clean Ru(0001) surface, reaction Ru(EtCp)(dmpd) → C14H19Ru* + H* (by C-H scission; Ru(EtCp)(dmpd) = (2,4-dimethylpentadienyl)(ethylcyclopentadienyl)ruthenium) at a full inhibitor layer of bis(dimethylamino)dimethylsilane (bound by SiMe2(NMe2)2 → SiC6H17N2* + ½ H2; 1.9 per nm²), A = 1.57 nm² per cell by r2SCAN+rVV10 (remark: an unconfirmed saddle; the inhibitors move aside, over an unknown barrier) → reacting C-H distance at the transition state 1.54 Å, reacting H-Ru distance at the transition state 1.67 Å, reacting C-Ru distance at the transition state 2.36 Å